First-principles data

DFT (r2SCAN) run on ZrIn2BaSe6 (#12) finished: volume per atom = 31.4 Å^3/atom
DFT (r2SCAN) run on VHf2N4 (#62) finished: theoretical Eg^dir = 0.56 eV
hybrid DFT (HSE06) run on K3CoFe3O8 (P1) finished: volume per atom = 17.0 Å^3/atom
r2SCAN+U run on TiNb2O5 (P-1) finished: volume per atom = 11.8 Å^3/atom
hybrid DFT (HSE06) run on PtCu4O5 (#84) finished: bulk modulus K at the HSE06 level = 171 GPa, shear modulus (HSE06) = 43 GPa, modulus of elasticity (HSE06) = 118 GPa
DFT (r2SCAN) run on In6RhFe (#31) finished: maximum on-site magnetic moment = 2.07 Bohr magnetons, saturation magnetisation μ_0M_s = 0.00 T, absolute value of the spin polarization at EF = 0.00 %, magnetic energy difference ΔE = E_other − EFM (lowest-energy other order) = -36 meV per magnetic atom
DFT (PBEsol) run on Fe2LaGe2 (#139) finished: bulk modulus K = 122 GPa
r2SCAN+DMFT at 600 K with a fixed double counting run on AuFe3 (#223), double counting: fixed, bands: r2scan, kelvin: 600 finished: magnetic-ion contribution to the states at the poorer edge of the DMFT gap (0 if there is no gap or a wide band sets it) = 0.00 %, DMFT average long-lived local moment per Fe atom = 2.29 Bohr magnetons
DFT (r2SCAN) run on K2O (#12) finished: calculated density = 2.11 g cm⁻³, signed distance to the hull of all other phases (positive above) = 209 meV atom⁻¹, cohesive energy of the solid = 2.47 eV/atom [measured: K2O (Fm-3m): cohesive energy = 2.73 eV per atom (atomization enthalpy at 298 K, from measured heats, thermochemical cycle); K2O (cubic, Fm-3m): density = 2.3 g/cm³]
r2SCAN+rVV10 run on ordered Hf0.5Zr0.5Se (#51) finished: volume per atom = 19.8 Å^3/atom
r2SCAN+rVV10 run on BiSiSe3 (#148) finished: ΔEf = -0.48 eV/atom
DFT (r2SCAN) run on FeWSi (#216) finished: ΔEf = -0.16 eV/atom
DFT (PBEsol) run on Al3Pt2Si (#224) finished: G-modulus = 45 GPa, Young modulus = 124 GPa
DFT (r2SCAN) run on Ba3La2Sb4 (P212121) finished: calculated density = 5.67 g cm⁻³, signed distance to the hull of all other phases (positive above) = 41 meV atom⁻¹, cohesive energy of the solid = 4.07 eV/atom
DFT (r2SCAN) run on RhSr2O5 (#33) finished: bulk modulus K = 94 GPa
DFT (r2SCAN) run on Ti2Co3YN4 (#166) finished: maximum on-site magnetic moment = 1.48 Bohr magnetons, saturation magnetisation μ_0M_s = 0.00 T, absolute value of the spin polarization at EF = 0.00 %, magnetic energy difference ΔE = E_other − EFM (lowest-energy other order) = -29 meV per magnetic atom
DFT (r2SCAN) run on Li9Ca2AlNF13 (I4/mmm) finished: ΔEf = -3.24 eV/atom
r2SCAN+U run on (101)-oriented CuLu3O6 surface (#73) (remark: may be polar) finished: specific surface energy = 1.42 J m⁻²
r2SCAN+U run on MoSnO4 (#109) finished: maximum on-site magnetic moment = 1.17 Bohr magnetons, saturation magnetisation μ_0M_s = 0.33 T, magnetic energy difference ΔE = E_other − EFM (lowest-energy other order) = 12 meV per magnetic atom
r2SCAN+rVV10 run on SnBi2O4 (#1) finished: theoretical Eg^dir = 0.91 eV
r2SCAN+U+rVV10 run on V2ZrO5 (#14) finished: calculated density = 5.29 g cm⁻³, signed distance to the hull of all other phases (positive above) = 27 meV atom⁻¹
r2SCAN+rVV10 run on ordered Ba0.2Ca0.8Te (#166) finished: ΔEf = -1.94 eV/atom
DFT (r2SCAN) run on AlTiSc2 (#193) finished: ΔEf = -0.25 eV/atom
DFT (r2SCAN) run on GaCoFe5Ge (#25) finished: magnetization M = 1.75 μB/atom